| formula | symmetry | theory | E_form [eV atom⁻¹] |
|---|---|---|---|
| Ta5Mo10ZnGe5C12 | P31m | r²SCAN | -0.22 |
| rhombohedral Ti2Cu2P3 | R-3m | r²SCAN | -0.76 |
| monoclinic Ba4WO7 | P21/c | HSE | -2.69 |
| Nd3BeAlS7 | P63mc | r²SCAN | -1.98 |